First-principles data

With r2SCAN meta-GGA, we obtain for a neutral vacant O site in rutile-type O₂Zr (24-atom supercell) a mean outward shift of the defect site's first shell of neighbours of -0.004 Å and a largest shift of a host atom of 0.056 Å.
With r2SCAN meta-GGA, we obtain for a neutral vacant vanadium site (site 1 of 8) in CoIrSi₂V₂ (space group Pm) (48-atom supercell) a mean outward shift of the defect site's first shell of neighbours of 0.014 Å and a largest shift of a host atom of 0.091 Å.
Calculations on a neutral vacant Se site (site 5 of 5) in Pt₃S₅Se₅Zr₂ (space group P3m1) (45-atom supercell) with r²SCAN+D3(BJ) yield a mean outward shift of the defect site's first shell of neighbours of 0.298 Å and a largest shift of a host atom of 0.327 Å.
With r2SCAN meta-GGA, we obtain for a neutral W vacancy (site 3 of 6) in ZrTaW14 (space group Cmmm) (32-atom cell) a mean outward shift of the defect site's first shell of neighbours of -0.046 Å and a largest shift of a host atom of 0.148 Å.
Calculations on a neutral vacant Cl site in CoCNO₂H₅Cl₂ (space group C2/c) (48-atom supercell) with r²SCAN+rVV10 yield a mean outward shift of the defect site's first shell of neighbours of 0.169 Å and a largest shift of a host atom of 0.419 Å.
With r²SCAN+D3(BJ), we obtain for a neutral vacant S site (site 4 of 4) in S₄Se₂Ti₃ (space group P3m1) (36-atom supercell) a mean outward shift of the defect site's first shell of neighbours of 0.213 Å and a largest shift of a host atom of 0.217 Å.
Calculations on a neutral vacant B site in BMg₂Pt₆ (space group Fm-3m) (36-atom supercell) with r2SCAN meta-GGA yield a mean outward shift of the defect site's first shell of neighbours of -0.085 Å and a largest shift of a host atom of 0.085 Å.
Calculations on neutral Na on the Ni site in Na₂NiO₄Sn (space group P2/m) (32-atom supercell) with r2SCAN meta-GGA yield a mean outward shift of the defect site's first shell of neighbours of 0.149 Å and a largest shift of a host atom of 0.173 Å.
Calculations on a neutral vacant Pd site (site 4 of 4) in Cr₂Pd₉Sb (space group P4/mmm) (24-atom supercell) with r2SCAN meta-GGA yield a mean outward shift of the defect site's first shell of neighbours of -0.041 Å and a largest shift of a host atom of 0.182 Å.
Calculations on a neutral Al vacancy (site 2 of 2) in MnCo5Al4 (space group P4/mmm) (40-atom cell) with r2SCAN meta-GGA yield a mean outward shift of the defect site's first shell of neighbours of -0.042 Å and a largest shift of a host atom of 0.081 Å.
With DFT (PBEsol), we obtain for a neutral vacant Mn site (next to 4 Co and 4 Mn) in CoInMn₂ (space group F-43m) (32-atom supercell) (remark: doubtful) a mean outward shift of the defect site's first shell of neighbours of 0.021 Å and a largest shift of a host atom of 0.029 Å.
Calculations on a neutral vacant In site in AsGaIn₂P₂ (space group I-4m2) (30-atom supercell) with r2SCAN meta-GGA yield a mean outward shift of the defect site's first shell of neighbours of -0.396 Å and a largest shift of a host atom of 0.677 Å.
With r2SCAN meta-GGA, we obtain for neutral Rh on the Al site in Al₃CoCuHf₃Rh (space group P-6) (27-atom supercell) a mean outward shift of the defect site's first shell of neighbours of 0.142 Å and a largest shift of a host atom of 0.203 Å.
With r2SCAN meta-GGA, we obtain for a neutral vacant Sn site (site 1 of 2) in MgSn₄Te₅ (space group C2/m) (30-atom supercell) a mean outward shift of the defect site's first shell of neighbours of 0.019 Å and a largest shift of a host atom of 0.159 Å.
With r2SCAN meta-GGA, we obtain for a neutral vacant Sn site (site 7 of 7) in Ge₆Si₃Sn₇ (space group P3m1) (48-atom supercell) a mean outward shift of the defect site's first shell of neighbours of -0.557 Å and a largest shift of a host atom of 0.616 Å.
With r2SCAN meta-GGA, we obtain for neutral Hf on the Mg site in HfMgPd₂ (space group P6₃/mmc) (32-atom supercell) a mean outward shift of the defect site's first shell of neighbours of -0.005 Å and a largest shift of a host atom of 0.049 Å.
Calculations on a neutral vacant As site in AsCdNTh (space group R-3m) (32-atom supercell) with r2SCAN meta-GGA yield a mean outward shift of the defect site's first shell of neighbours of -0.175 Å and a largest shift of a host atom of 0.463 Å.
Calculations on a neutral vacant Ag site (site 1 of 2) in Ag₂FeO₄Zn (space group P2/m) (32-atom supercell) with r2SCAN meta-GGA yield a mean outward shift of the defect site's first shell of neighbours of 0.083 Å and a largest shift of a host atom of 0.085 Å.
With DFT (PBEsol), we obtain for a neutral vacant Rb site (site 1 of 2) in Cl₆LaRb₃ (space group R-3) (30-atom supercell) a mean outward shift of the defect site's first shell of neighbours of 0.269 Å and a largest shift of a host atom of 1.909 Å.
With r2SCAN meta-GGA, we obtain for neutral Ge on the Si site (site 5 of 8) in GeSi (space group R3m) (48-atom supercell) a mean outward shift of the defect site's first shell of neighbours of 0.039 Å and a largest shift of a host atom of 0.042 Å.
With r2SCAN meta-GGA, we obtain for a neutral La-on-Zn antisite in LaZnGa3 (space group I4mm) (25-atom cell) a mean outward shift of the defect site's first shell of neighbours of 0.365 Å and a largest shift of a host atom of 0.613 Å.
With r2SCAN meta-GGA, we obtain for a neutral vacant Be site (site 1 of 4) in Be₄CdTe₈Zn₃ (space group P3m1) (48-atom supercell) a mean outward shift of the defect site's first shell of neighbours of 0.086 Å and a largest shift of a host atom of 0.208 Å.
With r2SCAN meta-GGA, we obtain for a neutral vacant Mn site in CrMnNbW (space group F-43m) (32-atom supercell) a mean outward shift of the defect site's first shell of neighbours of -0.046 Å and a largest shift of a host atom of 0.110 Å.
Calculations on a neutral vacant Cd site (site 2 of 3) in Cd₃Hg₄Te₈Zn (space group Pm) (32-atom supercell) with r2SCAN meta-GGA yield a mean outward shift of the defect site's first shell of neighbours of -0.211 Å and a largest shift of a host atom of 0.443 Å.